Computed values

GaAlPAs (R3m)
functional: HSE06@PBE
theoretical largest spacing between adjacent energy levels near the Fermi level: 2.015 eV
theoretical ε(lowest unoccupied) − ε(highest occupied): 2.015 eV